Computed values

Within r²SCAN, MoTaV2Ge2 (space group #99) is found to have a formation energy of -0.29 eV/atom. YCuSn (space group #186) was studied in optB86b-vdW, where its formation energy equals -0.67 eV/atom. Ag2Cu5Al (space group #139) was studied in OFR2 (remark: doubtful: it includes the strain energy of another functional's geometry), where its formation energy equals 0.01 eV/atom. Within RPA@r²SCAN, ZnAs2 (space group #164) (remark: doubtful: it includes the strain energy of another functional's geometry) is found to have a formation energy of 0.11 eV/atom. Experimentally, ZnAs2 (P21/c) has a formation enthalpy of -41.8 kJ/mol (single crystal, 298.15 K). Within mBEEF, Pb2CGe (space group I-42d) (remark: doubtful: it includes the strain energy of another functional's geometry) is found to have a formation energy of 0.89 eV/atom. TaW2MoP4 (space group #187) was studied in PET-OMat-S (machine-learned potential), where its formation energy equals -0.60 eV/atom. Within GGA-PBEsol, MgBe7S5Se3 (space group P3m1) is found to have a formation energy of -0.99 eV/atom. Co2Al2PbSi (space group #74) was studied in GAM, where its formation energy equals 0.11 eV/atom. BaNi2Si (space group #59) was studied in SOGGA, where its formation energy equals -0.49 eV/atom. Within r²SCAN, beta-Co2As2O7 (space group C2/m) is found to have a formation energy of -1.28 eV/atom. Within GGA-PBEsol, CdPb2HgSTe3 (space group #6) is found to have a formation energy of -0.24 eV/atom. Ti2RuMoC4 (space group #10) was studied in GGA-PBEsol, where its formation energy equals -0.30 eV/atom.